DFT results

AuPt2Sr6 in No. 162, (11-20) slab, 3.7-Å-thick slab; SOGGA; density of electronic states g(E) within roughly 0.2 eV on either side of the Fermi level 0.657 states/eV per atom
YScAgCu, (110) film, about 10 Å thick, with Lu for the outermost Y; optB88-vdW; density of electronic states g(E) within roughly 0.2 eV on either side of the Fermi level 0.935 states/eV per atom
GaCuY2 in No. 225, (110) slab, 4.9-Å-thick slab; optB88-vdW; density of electronic states g(E) within roughly 0.2 eV on either side of the Fermi level 0.971 states/eV per atom
TiNbMnRu in F-43m, (110) surface, 4.3 Å film; LDA; density of electronic states g(E) within roughly 0.2 eV on either side of the Fermi level 1.310 states/eV per atom; spin polarization P close to the Fermi level -22.35 %; highest spin moment of any atom 2.306 μB